Formula	Functional	Work of separation per unit area [J m-2]	Minimum interfacial distance [Å]	Interface dipole (ID) [eV]
Fm-3m SrF2(110) on Pca21 HfO2(110), fit 2	r2SCAN+rVV10	1.39	2.06	-1.34